DFT results

RbK3Se2 in P-4m2 was studied in DFT-r2SCAN (remark: without LO-TO splitting), where its maximum zone-center phonon frequency (no LO-TO splitting) equals 142 cm^-1.
In2S2BrI in No. 8 was studied in rVV10 (remark: without LO-TO splitting), where its maximum zone-center phonon frequency (no LO-TO splitting) equals 288 cm^-1.